We ran GGA-PBEsol on tetra-auricupride (CuAu) (-4.5% (100) biaxial strain) (remark: doubtful) and found that its energy relative to the unstrained structure is 18.59 meV atom⁻¹. We ran GGA-PBEsol on orthorhombic GeSc₂S₂Te₂ (Imm2) (uniaxial [010] strain of +1.5%, laterally clamped) and found that its energy relative to the unstrained structure is 2.412 meV atom⁻¹ and its uniaxial stress σ (positive in tension) is 2.081 GPa. We ran GGA-PBEsol on orthorhombic GaIn₃As₂Sb₂ (Fmm2) (-1.5% (001) biaxial strain) and found that its energy relative to the unstrained structure is 3.523 meV atom⁻¹ and its average in-plane stress (tensile positive) is -1.154 GPa. When In2Si2O7 (Fd-3m) (+2% biaxial strain in the (001) plane, other dimensions held) is calculated with HSE (remark: doubtful: two programs disagree under PBEsol), the energy relative to the unstrained structure is 14.08 meV atom⁻¹. When Ga (R-3m) (-1.5% biaxial strain in the (0001) plane) is calculated with r²SCAN (remark: doubtful), the energy relative to the unstrained structure is 4.467 meV atom⁻¹. We ran r²SCAN on orthorhombic Pb₃Sn₂Si₃ (Amm2) (+0.75% (001) biaxial strain) and found that its energy relative to the unstrained structure is 0.779 meV atom⁻¹ and its average in-plane stress (tensile positive) is 0.518 GPa. When InGaS3 (Cmc21) (-1% uniaxial strain along [001]) is calculated with PET-OMAD-S+D3(BJ) (machine-learned potential), the energy relative to the unstrained structure is 0.701 meV atom⁻¹ and the uniaxial stress σ (positive in tension) is -1.062 GPa. We ran LDA on β-PbO2 (P42/mnm) (+0.5% biaxial strain in the (110) plane) and found that its energy relative to the unstrained structure is 0.656 meV atom⁻¹ and its average in-plane stress (tensile positive) is 1.912 GPa. When trigonal IrRu₃ (P3m1) (-1.2% (0001) biaxial strain) is calculated with PET-OMAD-S (machine-learned potential), the energy relative to the unstrained structure is 8.492 meV atom⁻¹ and the average in-plane stress (tensile positive) is -8.547 GPa. When trigonal SnY₃Mg₂ (P3̄m1) (-1.2% (0001) biaxial strain) is calculated with SevenNet-0 (machine-learned potential), the energy relative to the unstrained structure is 1.895 meV atom⁻¹ and the average in-plane stress (tensile positive) is -0.937 GPa. We ran PET-OMat-S+D3(BJ) (machine-learned potential) on Sn3GeO8 (Pmmm) (+1% biaxial strain in the (010) plane, other dimensions held) and found that its energy relative to the unstrained structure is 3.606 meV atom⁻¹ and its average in-plane stress (tensile positive) is 4.782 GPa. We ran PET-OMat-S (machine-learned potential) on monoclinic Ca₄Sr₂SeTe₅ (C2/m) (uniaxial [010] strain of +2%, laterally clamped) and found that its energy relative to the unstrained structure is 2.661 meV atom⁻¹ and its uniaxial stress σ (positive in tension) is 1.245 GPa.